| Crystal | Space group | System | Theory | Remark | Isotropic ⁷³Ge hyperfine constant [MHz] | ⁷³Ge dipolar hyperfine constant T (A∥ = a_iso + 2T) [MHz] |
|---|---|---|---|---|---|---|
| diamond-cubic Ge | Fd-3m | interstitial Ge, at the measured lattice, charge +1, spin 1/2, about Cs symmetry, nucleus: Ge with 5 Ge at 2.41 to 2.82 Å, 5.13 Å from the atom with the most spin | DD-PBE0 on HSE06 geometries | this charge is never the stable one; the isotropic part lacks core polarization | -16.5 | -1.88 |